Computed values

Within r2SCAN+rVV10, the reaction Si-N + HBr → Si-Br + H-N of one molecule with one Si-N bond in silicon-rich hydrogenated amorphous silicon nitride (SiN:H) with 13% H (modelled as Si52N56H16) (at one 1.73 Å bond picked as typical, with the attacked Si bonded to 1 H and 3 N, and the leaving N to 1 H and 2 Si at angles of 107° and 149° to the bond, in the product) (remark: the glass is a bond-switching model; the molecule falls apart with no barrier; the attacked bond doesn't fully break) is found to have a distance from the attacked Si to the leaving N of 1.90 Å, a distance from the attacked Si to the molecule's Br of 2.57 Å, a distance from the molecule's Br to the transferred H of 2.47 Å and a distance from the leaving N to the transferred H of 1.03 Å.